crystal, space group, case, theory, remark, result
a-InGaZnO4 at a low density of 4.75 g/cm³, -, "In atom (bonded to 5 O at 2.06 to 2.23 Å), defect-free, melt-quenched sample 3", LAK on r²SCAN geometries, "such values missed their lab check, which had only other elements; a learned potential made the glass", indium-115 quadrupolar coupling C_Q -168 MHz
CH4/Mo3Si(110) (Si-terminated), -, -, RPBE//rev-vdW-DF2, the same calculation in rev-vdW-DF2 missed its lab check, adsorption energy E_ads (negative = bound) 0.09 eV
amorphous In-Ga-Zn oxide (In:Ga:Zn = 5:1:3), -, "In atom (bonded to 6 O at 2.06 to 2.29 Å), defect-free, quenched sample 4", r²SCAN with semicore states, "such values missed their lab check, which had only other elements; a learned potential made the glass; the sign means little, as η is near 1", indium-115 quadrupolar coupling C_Q -182 MHz
rocksalt ZrN, -, at the r2SCAN equilibrium geometry, LAK, -, average carrier speed at the Fermi level 10.8 ×10⁵ m/s
parallel bilayer of SnSe2 on HfSe2 with its upper layer shifted 5/12 of the cell's long diagonal from AbC CaB stacking, -, "sites lettered from the bottom, anions in capitals, strained to a common lattice, AbC AbC is at 1/3", r²SCAN+rVV10, not checked against measurements, stacking energy relative to AbC AbC 10.46 meV per unit cell; vdW gap d_vdW (atomic plane to atomic plane) 3.204 Å; potential step ΔV (upper minus lower vacuum) -19.4 mV
α-quartz SiO2(0001) with a silanol number of 9.7 OH/nm² (all geminal), -, "etch step (*O)SiF3 + PF5(g) → *OPF4 + SiF4(g) (PF5 breaking the last Si-O back bond; once the site has reacted with 1 HF), simulation box with 1.44 nm² in-plane area", RPBE//r²SCAN+rVV10, r2SCAN+rVV10 missed its lab check on barriers; the saddle covers only part of the step, barrier height ΔE‡ above the adsorbed pre-reaction complex 4.29 eV; barrier height relative to the separated reactants 4.88 eV
V, Im-3m, "interstitial C, under 1 bar each of CH4 and H2, if no compound forms", RPBE on rescaled r²SCAN geometries, "the same calculation in r2SCAN missed its lab check on heats of solution; run without spin, though r2SCAN would give the crystal moments; beyond the dilute limit, so only a formal value", "log₁₀ ceq (dissolved C atoms per host atom, T = 100 °C) 4.9; log₁₀ ceq (dissolved C atoms per host atom, T = 400 °C) 5.2; log₁₀ ceq (dissolved C atoms per host atom, T = 800 °C) 5.6"
crystalline silicon (Fd-3m) doped to 1.5×10²¹ cm⁻³ with substitutional bismuth (3.12 atomic percent), -, "neutral dopants in a periodic supercell, undoped r2SCAN lattice parameters, without SOC", LAK on r²SCAN geometries, not checked against measurements, EF − E_CBM of the pure host at equal electron concentration with a homogeneous compensating background charge 0.341 eV
clean (111) surface of copper, -, "reaction Ru(EtCp)2 → C14H17Ru* + H* (by C-H scission; Ru(EtCp)2 = bis(ethylcyclopentadienyl)ruthenium) at a full inhibitor layer of pyridine (bound by pyridine → C5H4N* + ½ H2; 4.7 per nm²), less one molecule per cell,, cell footprint 1.48 nm², gas pressure set to 10 Pa", transition-state theory on optB88-vdW//r²SCAN+rVV10, not checked against measurements; an unconfirmed saddle; with estimated vibrations, "Arrhenius parameter Ea for the rate constant from the adsorbed state at 250 °C 2.03 eV; log10 of the first-order rate constant for reaction of the adsorbed species, in s⁻¹, at 250 °C -5.7; log kb (base 10, backward reaction, s⁻¹) at 250 °C 8.6; decadic logarithm of the reaction probability per incident molecule at 250 °C -14.2"
AlNi, "Pm-3m, no. 221", "unsupported (110) film with a thickness of 3.04 nm, made, slab of 15 atomic layers, ordered O adlayer (8.6 atoms/nm²) on the top surface", PBEsol on rescaled r²SCAN geometries, not checked against measurements, "E_ads per O atom (vs. ½ O2, negative = exothermic, ZPE excluded) -3.51 eV"
HfZrO4, Pc, "Ga on Hf's site next to N on O's site, polar orthorhombic phase, Hf and Zr in alternate (001) planes, charge -2, on the O site with 2 Hf at 2.12 to 2.24 Å and 2 Zr at 2.15 to 2.26 Å, atom: N with 1 Ga at 1.95 Å, 2 Zr at 2.14 to 2.22 Å and 1 Hf at 2.19 Å, part of the defect", HSE06 ΔSCF on r²SCAN geometries, such values missed their lab check, N 1s BE shift referenced to the nitrogen-on-oxygen defect with charge -1 0.03 eV
gaseous MnI(CO), -, name: carbonyliodomanganese, binary-encounter-Bethe (BEB) theory on Hartree-Fock orbitals with an ωB97M-V threshold, not checked against measurements; Hartree-Fock's electronic state may differ from DFT's, "electron-impact ionization rate constant (Maxwellian EEDF, Te = 2 eV) 6.1e-16 m³/s; electron-impact ionization rate constant (Maxwellian EEDF, Te = 3 eV) 3.9e-15 m³/s; electron-impact ionization rate constant (Maxwellian EEDF, Te = 5 eV) 2.1e-14 m³/s; electron-impact ionization rate constant (Maxwellian EEDF, Te = 10 eV) 9e-14 m³/s"
RuO(OH) adsorbed on Ru(0001), -, -, rev-vdW-DF2, -, "shortest bond from adsorbate Ru to surface Ru 2.35 Å; shortest O-Ru distance (adsorbate O, surface Ru) 1.96 Å; longest Ru–O bond in the adsorbed species 2.06 Å; d(O–H) in the adsorbate 0.98 Å"
gaseous AsHF⁻, -, "singlet, anion of: fluorohydridoarsenic", ωB97X-D3(BJ), -, charge on the As atom from Hirshfeld population analysis (HPA) -0.55 e; charge on the H atom from Hirshfeld population analysis (HPA) -0.11 e; charge on the F atom from Hirshfeld population analysis (HPA) -0.34 e
"(Sc, Ta) co-doped CaTiO3 perovskite (1 Sc and 1 Ta on Ti sites per 8 f.u.)", -, "most favorable arrangement found, P1 symmetry, no external stress", DD-PBE0 on r²SCAN+rVV10 geometries, not checked against measurements, theoretical Eg 4.0 eV
2H-MoSe2, P63/mmc, Ti on Mo's site, DD-RSH-CAM, this method missed its lab check on levels, ZPL (h⁺ capture at q = -2) 0.74 eV; reorganization energy for hole capture by the q = -2 defect 0.02 eV; peak photon energy emitted if hole capture by the -2 charge state is radiative 0.72 eV; full width at half maximum of the emission band at 300 K for hole capture at charge -2 0.07 eV
O interstitial in amorphous In-Zn-O (In:Zn = 1:2), -, "at a site where it rests at charge 0 as a peroxide ion, with O bonded to Zn at 1.94 Å, In at 2.29 Å, In at 2.55 Å, and O bonded to Zn at 1.99 Å, In at 2.18 Å", HSE06 (relaxed in HSE06), "a learned potential made the glass; not checked against measurements, and a related check on crystals missed; the RPA puts such levels lower in energy; one site in one model", E_CBM - E(2−/0) 1.15 eV
Mo(110)-(2×1) with 0.5 ML of O in threefold hollow sites, -, "C atom (in C3H7Cl2Si; bonded to 3 H and C) of reacted Si(nPr)Cl3 (split into C3H7Cl2Si (on O) and Cl (on Mo)), coverage = 0.89/nm2", PBEsol ΔSCF on r²SCAN+rVV10 geometries, not checked against measurements; other products may be lower, "core-level C 1s binding-energy shift (relative to C bonded to 3 H and C in gaseous Si(nPr)Cl3, after adding the adsorbate-free surface's work function) -1.17 eV"
an isolated pair of neutral O and W atoms, -, lowest electronic state found, scalar-relativistic r²SCAN, -, energy separation of the two lowest-lying electronic configurations found at an internuclear distance of 0.2 Å 0.61 eV; energy separation of the two lowest-lying electronic configurations found at an internuclear distance of 0.25 Å 0.54 eV; energy separation of the two lowest-lying electronic configurations found at an internuclear distance of 0.3 Å 0.80 eV; energy separation of the two lowest-lying electronic configurations found at an internuclear distance of 0.7 Å 0.72 eV; energy separation of the two lowest-lying electronic configurations found at an internuclear distance of 0.8 Å 0.55 eV; energy separation of the two lowest-lying electronic configurations found at an internuclear distance of 0.9 Å 0.83 eV
Co substituting for Si at the coincidence interface of B20 CoSi(001) with Ti-terminated TiN(111), -, "one antisite atom per 1.15 nm², matched at 6:15 surface cells, rotated by 0°, TiN strained by 1.5% and -2.4%", r2SCAN meta-GGA, "not checked against measurements; an idealized interface, with no sites tried inside the TiN; the host has moments that may be an artifact; the interface was relaxed in a higher electronic state", "E_seg,min (from a substitutional site in bulk CoSi, negative if bound) -0.91 eV"
adlayer of CHC on the Si termination of MnP-type RhSi(011) in the b < a < c setting, -, slab area 1.58 × 10⁻¹⁴ cm² per cell, r²SCAN+rVV10//rev-vdW-DF2, not checked against measurements; the surface itself rearranges; at best metastable in rev-vdW-DF2, "average formation energy per adsorbate at a coverage of 12.6 nm⁻², relative to gas-phase CH4 and H2 4.73 eV"
gas-phase dissociative ionization e⁻ + WF6(NHMe2) → WF5(NHMe2) + F⁺ + 2 e⁻, -, -, PBE0-D3(BJ)//ωB97X-D3(BJ), not checked against measurements, thermochemical threshold Eth(0 K) 21.28 eV
intermediate of the gas-phase ligand exchange Rh(acac)(cod) + Al(CH3)3 → Rh(CH3)(cod) + Al(acac)(CH3)2, -, "singlet, with both the old and the new bonds; acac: acetylacetonate, cod: 1,5-cyclooctadiene", ωB97M-V//ωB97X-D3(BJ), not checked against measurements, H − H(separated reactants) at 298 K -83.2 kJ/mol
gas-phase ion-pair formation e⁻ + GaMeCl → GaCl⁻ + CH3⁺ + e⁻, -, -, CCSD(T)//ωB97X-D3(BJ), not checked against measurements, thermochemical threshold Eth(0 K) 10.43 eV